Calculations on the nickel oxide Ni5O8 (C2/m, monoclinic) with hybrid DFT (HSE06) yield a largest sphere-integrated Ni moment magnitude of 1.65 μB. With hybrid DFT (HSE06), we obtain for C18H24N6O6S2 (P-1, triclinic) a calculated band gap Eg of 3.81 eV. Calculations on the lead plutonium vanadium oxide PbPuV2O8 (C2/m, monoclinic) with r2SCAN+U yield a zz component of the Pb electric-field-gradient tensor in its principal axis system of 13.5 ×10²¹ V/m², a quadrupole asymmetry parameter for lead of 0.99, a zz component of the V electric-field-gradient tensor in its principal axis system of 2.28 ×10²¹ V/m², a quadrupole asymmetry parameter for vanadium of 0.55, a magnitude of e²qQ/h at the V site of 2.87 MHz and a highest nuclear quadrupole resonance frequency of vanadium of 0.595 MHz. With DFT (r2SCAN), we obtain for Sc2CuAl (Amm2) a g(EF) of 0.72 per eV per atom. Calculations on the potassium nickel iron fluoride KNiFeF6 (P312, trigonal) with r2SCAN+U yield a m*_DOS (electrons) of 21 mₑ, a Nc at room temperature of 2.4e+21 cm⁻³, a CB1–CB2 separation within the CBM spin channel of 0.01 eV, an energy distance to the bottom of the conduction band of opposite spin of 2.02 eV, a hole effective mass of 45 mₑ and a density of states effective mass of holes of 29 mₑ. Calculations on ScMg2Ru (Immm) with DFT (r2SCAN) yield a Sc 3d partial density of states at the Fermi level per eV per Sc atom of 0.43 and a Ru 4d partial density of states at the Fermi level per eV per Ru atom of 0.20. With DFT (r2SCAN), we obtain for La6InSb (P4/mmm) a total spin moment M_spin with spin–orbit coupling (SOC) of 1.79 μB per formula unit. With DFT (r2SCAN), we obtain for Ti5VGa3 intermetallic (P63/mcm, hexagonal) a cell volume per atom of 15.8 Å^3/atom. Calculations on the zirconium cobalt germanide Zr4Co3Ge (Pm, monoclinic) with DFT (r2SCAN) (remark: metallic, and in good metals electrons carry most of the heat) yield a Pugh's ratio B/G of 2.64, a longitudinal sound velocity vL of 5.01 km/s, a shear-wave speed cs of 2.51 km/s, a Debye sound velocity vD of 2.82 km/s, a Debye temperature θD of 326 K and a κL,min of 0.84 W m-1 K-1. Calculations on the barium vanadium oxide BaV2O6 (C2/m, monoclinic) with DFT (r2SCAN) yield a conduction-band effective mass of 3.40 mₑ. Calculations on TiTa3Ir4 (P4/mmm) with DFT (r2SCAN) yield a dNN(Ti–Ir) of 2.65 Å and a dNN(Ta–Ir) of 2.79 Å. Calculations on Cu3Fe2(SeO3)6 (P21/c) with r2SCAN+U yield a hull distance of 0.0 meV atom⁻¹ and a ρ of 4.52 g/cm3.